Q: What does SG4 give for the (001) face of PtCu5Zn6 (Immm) (17.2 Å thin film)?
A: The electron work function is 4.4 eV.